DFT results

[Boltzmann equation in r2SCAN] hexagonal Sm2OSF2 (#176), temperature: 300: Tr(κ_L)/3 at 300 K from DFT (r2SCAN) and the Boltzmann transport equation = 3.87 W/m-K, κ_lat along the lowest-conductivity axis (T = 300 K, r²SCAN) = 2.36 W/m-K, κ_ph anisotropy (most conductive over least conductive direction) at T = 300 K in r2SCAN = 2.9, mean phonon Γ/ω (r2SCAN, 300 K) = 1.7 %, Wigner coherence term as a fraction of the total lattice thermal conductivity at 300 K (r2SCAN, Boltzmann transport) = 10 %
[Boltzmann equation in r2SCAN] rhombohedral KTa(BO3)2 (#148), temperature: 300: Tr(κ_L)/3 at 300 K from DFT (r2SCAN) and the Boltzmann transport equation = 3.24 W/m-K, κ_lat along the lowest-conductivity axis (T = 300 K, r²SCAN) = 1.00 W/m-K, κ_ph anisotropy (most conductive over least conductive direction) at T = 300 K in r2SCAN = 4.3, mean phonon Γ/ω (r2SCAN, 300 K) = 3.0 %, Wigner coherence term as a fraction of the total lattice thermal conductivity at 300 K (r2SCAN, Boltzmann transport) = 8 %